{"formula": "amorphous multicomponent oxide with In, Ga and Zn cations in a mole ratio of 1:2:1", "case": "O atom (bonded to 1 In and 3 Ga at 1.93 to 2.26 Å), pristine, quenched model 6", "xc": "r²SCAN with semicore states", "remark": "such values missed their lab check; a learned potential made the glass", "quadrupole coupling C_Q of ¹⁷O [MHz]": 2.16}
{"formula": "amorphous multicomponent oxide with In, Ga and Zn cations in a mole ratio of 1:1:2", "case": "O atom (bonded to 1 In and 3 Zn; 3.79 Å from the defect) at interstitial H (charge -1; as a hydroxyl; nearest metals Ga at 2.3 Å, Zn at 2.4 Å, In at 3.0 Å, Ga at 3.1 Å and In at 3.1 Å)", "xc": "r2SCAN", "remark": "such values missed their lab check; a learned potential made the glass; it may ionize in a larger cell; metals trap two of the electrons, and in HSE06 such forms are almost never as stable as charge +1", "quadrupole coupling C_Q of ¹⁷O [MHz]": 2.55, "field-gradient asymmetry η": 0.47}